Computed values

With ωB97X-D3(BJ), we obtain for gaseous FeCpCl(CO) (name: carbonylchloro(cyclopentadienyl)iron) (remark: a ground state's spin is unsure) a Hirshfeld spin population on the Cl atom of 0.06 and a Hirshfeld spin population on the carbonyl ligand of -0.02.
Calculations on gaseous CHClI (name: chloroiodomethyl radical) with ωB97X-D3(BJ) yield a Hirshfeld spin population on the Cl atom of 0.17 and a Hirshfeld spin population on the I atom of 0.14.
With ωB97X-D3(BJ), we obtain for gaseous RuCpCl(CO)⁺ (doublet, cation of: carbonylchloro(cyclopentadienyl)ruthenium) a Hirshfeld spin population on the Cl atom of 0.21 and a Hirshfeld spin population on the carbonyl ligand of 0.06.
Calculations on gaseous MoOCl(NMe2) (name: chloro(dimethylamido)oxomolybdenum) with ωB97X-D3(BJ) (remark: a ground state's spin is unsure) yield a Hirshfeld spin population on the Cl atom of 0.10 and a Hirshfeld spin population on the dimethylamido ligand of 0.12.
Calculations on gaseous Ru(allyl)Cl(CO)⁺ (doublet, cation of: (allyl)(carbonyl)chlororuthenium) with ωB97X-D3(BJ) yield a Hirshfeld spin population on the Cl atom of 0.12 and a Hirshfeld spin population on the carbonyl ligand of 0.00.
With ωB97X-D3(BJ), we obtain for gaseous WF5Cl⁺ (doublet, cation of: chloropentafluorotungsten) a Hirshfeld spin population on the Cl atom of 0.97.
With ωB97X-D3(BJ), we obtain for gaseous MoOCl(OiPr)⁺ (doublet, cation of: chloro(isopropoxo)oxomolybdenum) a Hirshfeld spin population on the Cl atom of 0.03 and a Hirshfeld spin population on the isopropoxo ligand of 0.04.
With ωB97X-D3(BJ), we obtain for gaseous SiFClBr2⁻ (doublet, anion of: dibromochlorofluorosilane) a Hirshfeld spin population on the Cl atom of 0.06 and a Hirshfeld spin population on each Br atom of 0.22.
Calculations on gaseous RuCpCl(CO)2⁺ (doublet, cation of: dicarbonylchloro(cyclopentadienyl)ruthenium) with ωB97X-D3(BJ) yield a Hirshfeld spin population on the Cl atom of 0.31 and a Hirshfeld spin population on each carbonyl ligand of 0.02.
Calculations on gaseous CrO2Cl(NH2)⁻ (doublet, anion of: amidochlorodioxochromium) with ωB97X-D3(BJ) yield a Hirshfeld spin population on the Cl atom of 0.04 and a Hirshfeld spin population on the amido ligand of 0.02.